DFT results

SevenNet-0 (machine-learned potential) run on WTaS₄ (space group P6̄m2, hexagonal), Cl replacing S (next to 3 W), 1 in 16 (remark: doubtful: it includes the strain energy of another functional's geometry) finished: substitutional energy = 0.46 eV
PET-MAD-S 1.6 (machine-learned potential) run on fluorite-type PtAl2 (space group Fm-3m), Ge substituting for Al, 1 in 16 finished: substitutional energy = 0.75 eV
DFT-PBE run on molybdenum phosphide (space group P3m1, trigonal), Bi replacing P, 1 in 18 finished: substitutional energy = 4.47 eV
DFT-PBEsol run on Zr2GeSiO8 (space group I-4), Ta substituting for Zr (site 1 of 2), 1 in 4 finished: substitutional energy = 3.42 eV
r²SCAN+rVV10 run on NbSiAs (space group P4/nmm, tetragonal), vanadium replacing Nb, 1 in 8 (remark: doubtful: it includes the strain energy of another functional's geometry) finished: substitutional energy = 0.75 eV
DFT-PBEsol run on Ge3Si (space group R3m), Sb substituting for Si, 1 in 7 (remark: doubtful) finished: substitutional energy = 0.76 eV
optB88-vdW run on wurtzite SiGe (space group P6₃mc, hexagonal), As replacing Ge, 1 in 18 (remark: doubtful: it includes the strain energy of another functional's geometry) finished: substitutional energy = 0.59 eV
DFT-r2SCAN run on SnGeSTe (space group R3m), Sb substituting for Te, 1 in 7 finished: substitutional energy = 0.74 eV
r²SCAN+D3(BJ) run on Mo₃S₄SeTe (space group Cm, monoclinic), I replacing S (site 1 of 4), 1 in 20 finished: substitutional energy = 2.41 eV
MACE-MPA-0 (machine-learned potential) run on B₂PN (space group P4̄m2, tetragonal), C replacing P, 1 in 8 finished: substitutional energy = -0.06 eV
DFT-PBEsol run on tetragonal platinum monosulfide, As replacing S, under -0.75% of biaxial strain in the (001) plane, 1 in 16 finished: substitutional energy = 1.34 eV
PET-OMAD-S (machine-learned potential) run on Ni₃CoSi₈ (space group Pmmm, orthorhombic), Sn replacing Si (next to 1 Co and 3 Ni), 1 in 16 finished: substitutional energy = 1.37 eV
SevenNet-0 (machine-learned potential) run on MgZnO2 (space group Pm), Ga substituting for Zn (site 1 of 3), 1 in 6 finished: substitutional energy = 1.14 eV
PBE+D3(BJ) run on Al4Se3S (space group P3m1), Pb substituting for Al (site 2 of 4), under +3% of biaxial strain in the (0001) plane, 1 in 16 finished: substitutional energy = 1.86 eV
DFT-PBEsol run on Ti₂ZrHfN₄ (space group I4̄m2, tetragonal), vanadium replacing Ti (site 1 of 2), 1 in 8 finished: substitutional energy = 1.69 eV
r²SCAN+rVV10 run on Ru₄NbTaTi₂ (space group R3̄m, rhombohedral), W replacing Nb, 1 in 4 (remark: doubtful: it includes the strain energy of another functional's geometry) finished: substitutional energy = 1.32 eV
DFT-r2SCAN run on tausonite (STO), Y replacing Sr, 1 in 8 finished: substitutional energy = -0.09 eV
PW91 run on SnZnMgGeO₆ (space group R3, rhombohedral), In replacing Mg, 1 in 4 (remark: doubtful: it includes the strain energy of another functional's geometry) finished: substitutional energy = 3.97 eV
DFT-PBEsol run on In₄AsP₃ (space group P4̄3m, cubic), Ge replacing P, 1 in 12 (remark: doubtful: it includes the strain energy of another functional's geometry) finished: substitutional energy = 1.24 eV
DFT-PBE run on VNb₂Ta₃C₃ (space group P3m1, trigonal), Sc replacing Nb (site 1 of 2), 1 in 8 (remark: doubtful: it includes the strain energy of another functional's geometry) finished: substitutional energy = 0.47 eV
rev-vdW-DF2 run on chromium silicon telluride (space group R3̄, rhombohedral), Sb replacing Si, 1 in 6 finished: substitutional energy = 0.46 eV
DFT-PBE run on FeScGe (space group P31m, trigonal), Ru replacing Fe, 1 in 9 finished: substitutional energy = -0.59 eV
DFT-PBE run on α-gallium(III) nitride, S replacing N, 1 in 18 (remark: doubtful: it includes the strain energy of another functional's geometry) finished: substitutional energy = 1.60 eV
AM05 run on AlSc₅N₆ (space group C2/m, monoclinic), Ti replacing Sc (site 1 of 3), 1 in 10 (remark: doubtful: it includes the strain energy of another functional's geometry) finished: substitutional energy = 0.03 eV